Task: estimate the HSE06 result for Ag2SnF7 (C2/c).
Answer: calculated least direct gap 0.84 eV and calculated band gap with spin-orbit coupling 0.73 eV

Task: estimate the HSE06 result for PaMoO5 (C2/c).
Answer: calculated least direct gap 1.32 eV

Q: What does HSE06 give for orthorhombic calcium hydride?
A: The calculated least direct gap is 4.87 eV and the calculated band gap with spin-orbit coupling is 4.06 eV.

Q: What does r²SCAN give for Ag3Sc3TiSe8 (R-3m)?
A: The calculated least direct gap is 0.61 eV.

Q: What does HSE06 give for Rb2Bi2S3F2 (C2/m)?
A: The calculated least direct gap is 2.13 eV, the calculated band gap with spin-orbit coupling is 1.35 eV and the calculated least direct gap with spin-orbit coupling is 1.38 eV.

Task: estimate the HSE06 result for Rb2PtSe2 (Immm).
Answer: calculated least direct gap 2.69 eV, calculated band gap with spin-orbit coupling 2.06 eV and calculated least direct gap with spin-orbit coupling 2.59 eV

Q: What does r2SCAN+U give for CaW2O6 (C2/m)?
A: The calculated least direct gap is 2.05 eV and the calculated band gap with spin-orbit coupling is 1.94 eV.

Q: What does r2SCAN+U give for WSi2O6 (C2/c)?
A: The calculated least direct gap is 1.94 eV and the calculated band gap with spin-orbit coupling is 1.95 eV.

Q: What does HSE06 give for AgCuRuO4 (Imma)?
A: The calculated least direct gap is 0.64 eV.

Task: estimate the HSE06 result for Al(NH3)2Br3 (C2/m).
Answer: calculated least direct gap 5.18 eV and calculated band gap with spin-orbit coupling 4.68 eV

Task: estimate the HSE06 result for KLiCdS2 (C2/m).
Answer: calculated least direct gap 3.03 eV and calculated band gap with spin-orbit coupling 3.02 eV

Task: estimate the HSE06 result for potassium tetrabromozincate (P21/m).
Answer: calculated least direct gap 4.95 eV and calculated band gap with spin-orbit coupling 4.86 eV

Task: estimate the GW (G0W0 from HSE06) result for dibarium silicide (Pnma).
Answer: calculated least direct gap 0.42 eV, quasiparticle weight at valence top 0.71, quasiparticle weight at conduction bottom 0.72, calculated band gap with spin-orbit coupling 0.42 eV and calculated least direct gap with spin-orbit coupling 0.42 eV

Task: estimate the HSE06 result for Sr6N3H2Cl (P-3m1).
Answer: calculated least direct gap 2.81 eV and calculated band gap with spin-orbit coupling 2.80 eV

Task: estimate the r²SCAN result for Na3LiZn2H8 (P-3m1).
Answer: calculated least direct gap 4.81 eV

Task: estimate the HSE06 result for CrI2Cl (C2/m).
Answer: calculated least direct gap 1.90 eV and calculated band gap with spin-orbit coupling 1.69 eV

Q: What does HSE06 give for K3Ba2TcO6 (C2/m)?
A: The calculated least direct gap is 1.78 eV.

Q: What does r²SCAN give for barium selenate (I41/a)?
A: The calculated least direct gap is 4.85 eV.

Q: What does HSE06 give for AcBiCd2O6 (R3)?
A: The calculated least direct gap is 2.27 eV, the calculated band gap with spin-orbit coupling is 2.14 eV and the calculated least direct gap with spin-orbit coupling is 2.28 eV.

Q: What does HSE06 give for C6H2Cl4 (P21/c)?
A: The calculated least direct gap is 4.70 eV and the calculated band gap with spin-orbit coupling is 4.49 eV.

Task: estimate the HSE06 result for C18H18CoN4O6 (P-1).
Answer: calculated least direct gap 3.17 eV

Q: What does r2SCAN+U give for Rb2USCl5 (I4mm)?
A: The calculated least direct gap is 2.06 eV and the calculated band gap with spin-orbit coupling is 1.70 eV.

Q: What does HSE06 give for BeIn2Br4 (P21/m)?
A: The calculated least direct gap is 3.28 eV and the calculated band gap with spin-orbit coupling is 3.17 eV.

Task: estimate the HSE06 result for potassium hexahydridoplatinate (Fm-3m).
Answer: calculated least direct gap 5.17 eV, calculated band gap with spin-orbit coupling 4.86 eV and calculated least direct gap with spin-orbit coupling 5.01 eV

Task: estimate the HSE06 result for YCrTiO6 (Cc).
Answer: calculated least direct gap 2.35 eV

Q: What does r2SCAN+rVV10 give for C12H14N6Ni (P-1)?
A: The calculated least direct gap is 3.09 eV.

Q: What does HSE06 give for CuSnTeO6 (C2/c)?
A: The calculated least direct gap is 3.49 eV and the calculated band gap with spin-orbit coupling is 3.34 eV.

Task: estimate the GW (G0W0 from r2SCAN) result for BaSr3Si2 (Pmc21).
Answer: calculated least direct gap 0.64 eV, quasiparticle weight at valence top 0.69, quasiparticle weight at conduction bottom 0.71, calculated band gap with spin-orbit coupling 0.64 eV and calculated least direct gap with spin-orbit coupling 0.64 eV

Q: What does r2SCAN+rVV10 give for CuTaPS5 (P-1)?
A: The calculated least direct gap is 0.44 eV and the calculated band gap with spin-orbit coupling is 0.44 eV.

Q: What does HSE06 give for C24H28B2N16O2Sr (P-1)?
A: The calculated least direct gap is 5.53 eV and the calculated band gap with spin-orbit coupling is 5.50 eV.

Q: What does HSE06 give for CrTiV2O6 (R3)?
A: The calculated least direct gap is 1.62 eV.

Q: What does HSE06 give for Li4CoPdO6 (C2)?
A: The calculated least direct gap is 2.78 eV.